Calculated properties

ruthenium monohydride (RuH) (space group Fm-3m, no. 225), (110) slab, 5.6 Å film
functional: r²SCAN
work function φ: 4.4 eV

ScPtSn (space group P6_3mc, no. 186), (11-20) slab, 9.0 Å film
functional: r²SCAN
work function φ: 4.4 eV

YbZnSn, (11-20) thin film, about 9 Å thick
functional: GGA-PBEsol
work function φ: 3.8 eV

Rb2TaF2Br4 (space group C2/m, no. 12), (110) slab, 5.9 Å film
functional: GGA-PBEsol
work function φ: 3.5 eV

Zr3Ti2Zn, (110) thin film, about 9 Å thick, with Mn for the outermost Ti
functional: HSE
work function φ: 3.5 eV

YScPd2, (110) film, about 7 Å thick, with Ni for the outermost Pd
functional: WC
work function φ: 2.8 eV

Sc4RuAg3 (space group P4/mmm, no. 123), (110) slab, 11.5 Å film
functional: r2SCAN+rVV10
work function φ: 3.8 eV

IrPd2Zn5 (space group I4/mmm), (100) surface, 7.8 Å film
functional: r²SCAN
work function φ: 4.5 eV

HfGaAl (space group P4/nmm), (001) surface, 14.0 Å film
functional: r²SCAN
work function φ: 4.1 eV

ordered Mg0.6Zn0.4 (space group Immm, no. 71), (100) slab, 6.6 Å film
functional: HSE
work function φ: 3.9 eV

La2Ni2Ag (space group P4/mbm, no. 127), (101) slab, 8.5 Å film
functional: HSE
work function φ: 2.6 eV

Pt3AuZn4 (space group P4/mmm, no. 123), (110) slab, 4.0 Å film
functional: r2SCAN+SOC
work function φ: 4.8 eV